We ran r2SCAN on the (011) surface of Co2MnO5(OH) (Pmn21) and found that its surface energy is 1.12 J/m2.
When Sb(112) surface (Imma) is calculated with r2SCAN+D4, the surface energy is 0.40 J/m2.
We ran r2SCAN on CaBeMn3O8(0001) surface (R-3m) (remark: may be polar) and found that its surface energy is 0.85 J/m2.
When CoBeSi(001) surface (P4/nmm) is calculated with r2SCAN (remark: perhaps lowered by a distortion), the surface energy is 1.21 J/m2.
When Mo2O3(01-12) surface (R-3c) is calculated with r2SCAN, the surface energy is 1.86 J/m2.
We ran r2SCAN+rVV10 on LiFeSe2(11-20) surface (P3m1) and found that its surface energy is 0.31 J/m2.
When the (100) surface of Co3Ga2Ge (Cmmm) is calculated with r2SCAN, the surface energy is 1.35 J/m2.
When Li2VMo3N6(10-13) surface (P6_322) is calculated with r2SCAN, the surface energy is 2.46 J/m2.